PBEsol run on Na3LaAs2 (P-3m1) finished: lowest Γ-point phonon frequency excluding acoustic modes (imaginary reported as negative) = 83.92 cm⁻¹, strong optical absorption onset E_onset at 10 μm⁻¹ = 1.600 eV, R(589 nm) = 49.33 %, optical constant n at 589 nm = 3.715, imaginary refractive index (589 nm) = 2.664, optical constant n at 193 nm = 0.852
PET-MAD-S 1.6 (machine-learned potential) run on φ-AgIn2 (I4/mcm), +0.75% uniaxial strain along [001] finished: strain energy per atom = 0.212 meV atom⁻¹, uniaxial stress σ (positive in tension) = 0.397 GPa
WC run on CsNaMnH6 (F-43m) (remark: without LO-TO splitting) finished: top zone-centre optical mode = 1708 cm⁻¹
PBEsol run on ordered Zr0.5Ti0.5SnSe (P4mm), at 3 GPa finished: density of electronic states g(E) within roughly 0.2 eV on either side of the Fermi level = 0.394 states/eV per atom
PBEsol run on FeTiAs (P-62m) finished: V/N = 14.1 Å3/atom
SOGGA11 run on Sc4NiIn3 (P4/mmm), no spin finished: V/N = 22.2 Å3/atom
r2SCANh run on MgAl2P2 (P63/mmc) finished: V/N = 19.3 Å3/atom
r²SCAN run on Ba2HgMoO6 (I4/m) (remark: doubtful: two programs disagree under PBEsol) finished: theoretical Eg (direct) = 2.226 eV
rVV10 run on C3H5AuClN (P21/m), at 0.5 GPa finished: theoretical electronic band gap = 3.22 eV
r²SCAN run on Re3Pt5 (Cmmm) finished: crystal density = 21.33 g/cm3, average nearest-neighbour interatomic distance = 2.715 Å, length of lattice vector a = 7.749 Å, b-axis lattice constant = 8.019 Å, cell parameter along the c axis = 3.844 Å, ⟨dNN⟩ (Re site, 12-fold coordination) = 2.756 Å
MS1 run on CaLa2O4 (Fd-3m), on the lattice of CaLu2O4 finished: theoretical electronic band gap = 4.00 eV
HSE06 run on Rb2GeClBr5 (I4mm), +1.6% biaxial strain in the (001) plane finished: theoretical Eg (direct) = 2.240 eV
HSE06 run on HfTi3WC5 (R3m) finished: theoretical electronic band gap = 0.00 eV
SevenNet-0 (machine-learned potential) run on Hf2Se3 (C2/m) (remark: without LO-TO splitting) finished: top zone-centre optical mode = 210 cm⁻¹
r²SCAN run on Cs5KBi2 (P-6m2) finished: formation energy per atom = -0.50 eV/atom
optPBE-vdW run on Ca3CoO (Pm-3m), spins parallel finished: largest local magnetic moment (spin contribution) = 1.463 Bohr magnetons